Calculated properties

4H-SiC (P63mc), Al on C's site, on the hexagonal site of C, net spin 2 μB at charge +1 and 1 μB at charge 0 / DD-r²SCAN (remark: the same atoms are lower as another defect; the spin is unsure) / (+/0) level relative to the valence band maximum 1.48 eV / (+/0) level's depth below the conduction band minimum 2.02 eV
bare (010) β-Ga₂O₃, reacted SiHMe3 (split into C3H9Si (on O) and H (on Ga)), 0.73 nm⁻² coverage / r²SCAN on r²SCAN+rVV10 geometries (remark: the surface is metastable, as it has a lower form; other products may be lower) / ΔE_vac (adsorbate-covered minus adsorbate-free surface) -0.54 eV